DFT results

The reaction Ru(tmm)(CO)3 → Ru(tmm)(CO)2* + CO* (Ru(tmm)(CO)3 = tricarbonyl(trimethylenemethane)ruthenium) at a full inhibitor layer of imidazole (bound by imidazole → C3H3N2* + ½ H2; 3.9 per nm²) on bare TiN(100) surface (1.78 nm² cell) was studied in rev-vdW-DF2//r2SCAN+rVV10 (remark: not checked against measurements; from a constrained structure, not a true saddle; the inhibitors move aside, over an unknown barrier), where its transition-state level, with the zero of energy at the separated reactants equals 1.47 eV and its ΔETS = ETS(with inhibitor) − ETS(without inhibitor), best site on each surface equals 1.77 eV.
Within RPBE//r2SCAN+rVV10, the reaction Cu(dmap)2 → C10H23CuN2O2* + H* (by C-H scission; Cu(dmap)2 = bis(1-dimethylamino-2-propoxo)copper) on clean Cu(111) (1.48 nm² cell) (remark: r2SCAN+rVV10 missed its lab check on barriers) is found to have a transition-state level, with the zero of energy at the separated reactants of 0.97 eV.
Within rev-vdW-DF2//r2SCAN+rVV10, the reaction Ru(EtCp)2 → C14H17Ru* + H* (by C-H scission, with the H going to the surface's O; Ru(EtCp)2 = bis(ethylcyclopentadienyl)ruthenium) at a full inhibitor layer of (dimethylamino)trimethylsilane (bound by SiMe3(NMe2) → SiC3H9* + C2H6N*; 1.1 per nm²) on 0.25 ML O(hcp)/Ru(0001) in the (2×2) phase (1.76 nm² cell) (remark: not checked against measurements; from a constrained structure, not a true saddle; the inhibitors move aside, over an unknown barrier) is found to have a transition-state level, with the zero of energy at the separated reactants of 1.52 eV, an activation energy from the adsorbed state of 2.35 eV and a ΔETS = ETS(with inhibitor) − ETS(without inhibitor), best site on each surface of 2.09 eV.
The reaction MoF6 → MoF5* + F* at a full inhibitor layer of butanal (bound by butanal → C4H7O* + ½ H2; 4.0 per nm²) on clean W(110) (1.48 nm² cell) was studied in optB88-vdW//r2SCAN+rVV10 (remark: not checked against measurements; from a constrained structure, not a true saddle; the top may be a constrained point on the way into the layer), where its transition-state level, with the zero of energy at the separated reactants equals -0.58 eV and its ΔETS = ETS(with inhibitor) − ETS(without inhibitor), best site on each surface equals 2.12 eV.
The reaction O-H* + Ru(EtCp)(NC4H4) → O-Ru(EtCp)* + pyrrole (Ru(EtCp)(NC4H4) = (ethylcyclopentadienyl)(pyrrolyl)ruthenium) at a full inhibitor layer of (dimethylamino)trimethylsilane (bound by SiMe3(NMe2) + H* → SiC3H9* + C2H7N; 2.8 per nm²), less one molecule per cell, on amorphous SiO2 with 4.1 OH per 100 Å² of surface (1.45 nm² cell) was studied in optB88-vdW//r2SCAN+rVV10 (remark: not checked against measurements; from a constrained structure, not a true saddle; one patch of a glass that a learned potential made; the slab has a lower form; the top may be a constrained point on the way into the layer), where its transition-state level, with the zero of energy at the separated reactants equals 0.04 eV, its activation energy from the adsorbed state equals 1.01 eV and its ΔETS = ETS(with inhibitor) − ETS(without inhibitor), best site on each surface equals 0.82 eV.
The reaction O-H* + HfCl4 → O-HfCl3* + HCl at a full inhibitor layer of hexafluoroacetylacetone (enol) (bound by Hhfac + OH* → C5HO2F6* + H2O; 2.5 per nm²), less one molecule per cell, on amorphous HfO2 with 6.7 OH per 100 Å² of surface (1.19 nm² cell) was studied in rev-vdW-DF2//r2SCAN+rVV10 (remark: not checked against measurements; one patch of a glass that a learned potential made; the reference layer relaxed to a lower form), where its transition-state level, with the zero of energy at the separated reactants equals -0.47 eV, its activation energy from the adsorbed state equals 0.60 eV, its ΔETS = ETS(with inhibitor) − ETS(without inhibitor), best site on each surface equals 0.84 eV, its adsorbed-product state energy with respect to the isolated reactants equals -0.68 eV and its energy of the separated products relative to the separated reactants equals -0.19 eV.
The reaction O-H* + MoO2Cl2 → O-MoO2Cl* + HCl at a full inhibitor layer of (dimethylamino)dimethyl(3,3,3-trifluoropropyl)silane (bound by SiMe2(C2H4CF3)(NMe2) + H* → SiC5H10F3* + C2H7N; 1.8 per nm²) on amorphous Al2O3 with 7.2 OH per 100 Å² of surface (1.11 nm² cell) was studied in r2SCAN+rVV10 (remark: not checked against measurements; from a constrained structure, not a true saddle; one patch of a glass that a learned potential made; the slab has a lower form), where its transition-state level, with the zero of energy at the separated reactants equals 0.36 eV and its activation energy from the adsorbed state equals 0.81 eV.